MgFeRhO₄ [#91] by r2SCAN+U => mean vibrational wavenumber of the Mg sublattice 337 cm^-1, mean vibrational wavenumber of the Fe sublattice 237 cm^-1, mean vibrational wavenumber of the Rh sublattice 252 cm^-1, mean vibrational wavenumber of the O sublattice 466 cm^-1
Ba(BF4)(PF6) [P-62m] by r2SCAN meta-GGA => percent change in lattice parameter a per 1% change in volume 0.40, Δc/c (%) per 1% ΔV/V 0.20
Mg₃Sn(CO₃)₄ [#155], conduction electrons by r2SCAN with spin–orbit coupling => Seebeck coefficient α for a doping density of 1e+18/cm³ at 900 K -758 μV/K, Seebeck coefficient α for a doping density of 1e+19/cm³ at 900 K -559 μV/K, Seebeck coefficient α for a doping density of 1e+20/cm³ at 900 K -362 μV/K, Seebeck coefficient α for a doping density of 1e+21/cm³ at 900 K -171 μV/K
LSAO [#107], free holes by r2SCAN with spin–orbit coupling => Seebeck coefficient α for a doping density of 1e+18/cm³ at 900 K 842 μV/K, Seebeck coefficient α for a doping density of 1e+19/cm³ at 900 K 644 μV/K, Seebeck coefficient α for a doping density of 1e+20/cm³ at 900 K 446 μV/K, Seebeck coefficient α for a doping density of 1e+21/cm³ at 900 K 251 μV/K
La₃CuO₂S₃ [#62], T = 300 K by r2SCAN meta-GGA => median mean free path of heat carriers 37 nm, median heat-carrier speed 2.4 km/s, median phonon lifetime (heat-carrying modes) 12 ps
NaGe₂VO₆ [#15] by r2SCAN+U => constant-volume specific heat capacity at 298 K 0.581 kJ/(kg K)
brownmillerite barium indium oxide, T = 300 K by r2SCAN meta-GGA => median mean free path of heat carriers 45 nm, median heat-carrier speed 2.4 km/s, median phonon lifetime (heat-carrying modes) 16 ps
Sr₆Mg₇H₂₆ [#12], free holes by r2SCAN with spin–orbit coupling => Seebeck coefficient α for a doping density of 1e+18/cm³ at 900 K 711 μV/K, Seebeck coefficient α for a doping density of 1e+19/cm³ at 900 K 513 μV/K, Seebeck coefficient α for a doping density of 1e+20/cm³ at 900 K 314 μV/K, Seebeck coefficient α for a doping density of 1e+21/cm³ at 900 K 111 μV/K
GaGeF₅ [#71], free holes by r2SCAN with spin–orbit coupling => Seebeck coefficient α for a doping density of 1e+18/cm³ at 900 K 786 μV/K, Seebeck coefficient α for a doping density of 1e+19/cm³ at 900 K 588 μV/K, Seebeck coefficient α for a doping density of 1e+20/cm³ at 900 K 390 μV/K, Seebeck coefficient α for a doping density of 1e+21/cm³ at 900 K 194 μV/K
SrSO3 [P21/m] by r2SCAN meta-GGA => O a-axis RMS displacement at 298 K 0.101 angstrom, root-mean-square displacement of oxygen atoms along b at 298 K 0.105 angstrom, 298 K rms displacement ⟨u_c²⟩^(1/2) of oxygen atoms 0.115 angstrom
In₃VO₇ [#63], conduction electrons by r2SCAN with spin–orbit coupling => maximum power factor divided by relaxation time at 300 K 12 ×10¹⁰ W/(m K² s), maximum power factor divided by relaxation time at 600 K 28 ×10¹⁰ W/(m K² s), maximum power factor divided by relaxation time at 900 K 44 ×10¹⁰ W/(m K² s)
La₅InS₈ [#82] by r2SCAN meta-GGA => maximum Pockels coefficient r_max 0.89 pm/V, maximum electro-optic figure of merit n³r 21.3 pm/V, highest n³r normalized by the relative permittivity in the field direction 0.85 pm/V